Calculated properties

Compound	System	Functional	Remark	C_Q(¹¹⁵In) [MHz]
InGaZnO₄ in the amorphous phase	In atom (bonded to 6 O at 2.10 to 2.35 Å), defect-free, quenched sample 3	HSE06 on r²SCAN geometries	such values missed their lab check, which had only other elements; a learned potential made the glass	135